First-principles data

| Compound | Symmetry | Case | Functional | Remark | Surface energy per unit area [J/m2] |
|---|---|---|---|---|---|
| Sr2CaWO6 | P21/c | (100) surface | r²SCAN | - | 1.19 |
| HfW2B4 | Immm | (112) surface | r²SCAN | - | 2.33 |
| (011) Er<sub>6</sub>Cu<sub>2</sub>Al surface | Immm, No. 71 | - | r²SCAN | - | 1.27 |
| (11-2) Cs<sub>2</sub>NaYBr<sub>6</sub> surface | P2<sub>1</sub>/c, No. 14 | - | r²SCAN | - | 0.19 |
| (20-23) Zr<sub>2</sub>W<sub>3</sub>Re surface | P6<sub>3</sub>/mmc, No. 194 | - | r²SCAN | - | 3.20 |
| (010) TiWBC surface | Cmcm, No. 63 | - | r²SCAN | - | 1.81 |
| (11-22) HfCu<sub>2</sub> surface | P6/mmm, No. 191 | - | r²SCAN | - | 1.92 |
| (010) VW<sub>2</sub>Ga<sub>2</sub>B<sub>4</sub> surface | Immm, No. 71 | - | r²SCAN | - | 1.24 |
| Ta3B2 | P4/mbm | (100) surface | r²SCAN | - | 3.55 |
| BeB10C4 | C2 | (100) surface | r²SCAN | - | 2.38 |
| Zn2PtO4 | Cm | (20-1) surface | r2SCAN+rVV10 | may be polar | 1.60 |
| (101) AgAu<sub>4</sub> surface | I4/m, No. 87 | - | r²SCAN | - | 1.07 |
| YAgBr4 | Cmmm | (110) surface | r²SCAN | perhaps lowered by a distortion | 0.06 |
| (1-10) Hg<sub>3</sub>V<sub>2</sub>O<sub>6</sub> surface | P-1, No. 2 | - | r2SCAN+rVV10 | - | 0.51 |
| NiIn8Se7 | R3m | (10-17) surface, no spin | r2SCAN+rVV10 | - | 0.47 |
| Cs2PtGe2 | Cmcm | (021) surface | r2SCAN+rVV10 | perhaps lowered by a distortion | 0.29 |
| (211) Ti<sub>2</sub>Os<sub>4</sub>AlSb surface | P4/mmm, No. 123 | - | r²SCAN | - | 2.82 |
| (010) CaNb<sub>2</sub>Se<sub>4</sub> surface | Pbcm, No. 57 | - | r2SCAN+rVV10 | may be polar | 1.17 |
| (210) YPtGe surface | Pnma, No. 62 | - | r²SCAN | - | 1.39 |
| Ba2GaTaO6 | P-3m1 | (11-20) surface | r²SCAN | - | 1.06 |
| (011) Zr<sub>3</sub>Ru<sub>2</sub>OsB<sub>3</sub> surface | Amm2, No. 38 | - | r²SCAN | - | 2.82 |
| (0001) Zr<sub>2</sub>TaAlC<sub>2</sub> surface | P6<sub>3</sub>/mmc, No. 194 | - | r²SCAN | - | 2.02 |
| (01-18) Lu<sub>3</sub>HfN<sub>4</sub> surface | R-3m, No. 166 | - | r²SCAN | - | 1.43 |
| OsSeS | R3 | (02-21) surface | r²SCAN | - | 1.57 |
| CaLaCuGaO5 | Cm | (011) surface | r²SCAN | may be polar | 1.13 |
| (211) Ta<sub>5</sub>PtZn<sub>2</sub> surface | P-4m2, No. 115 | - | r²SCAN | - | 2.27 |
| (110) ZnF<sub>2</sub>·H<sub>2</sub>O surface | Cmcm, No. 63 | - | r²SCAN | - | 0.27 |
| (103) BaZn(CN<sub>2</sub>)<sub>2</sub> surface | I-42d, No. 122 | - | r²SCAN | may be polar | 0.75 |
| BaCd<sub>2</sub>GeHgS<sub>6</sub> | Cc | (11-1)-oriented surface | r²SCAN | - | 0.40 |
| (011) Cu<sub>15</sub>Mg<sub>8</sub>GaSi<sub>8</sub>Se<sub>24</sub>S<sub>8</sub> surface | P1, No. 1 | - | r²SCAN | - | 0.46 |
| SiB6CP6 | R3m | (11-26) surface | r2SCAN+rVV10 | - | 2.51 |
| (110) Mg<sub>6</sub>Zn<sub>5</sub>In<sub>2</sub>Sb<sub>2</sub>O<sub>18</sub>F<sub>2</sub> surface | I-4, No. 82 | - | r²SCAN | - | 1.47 |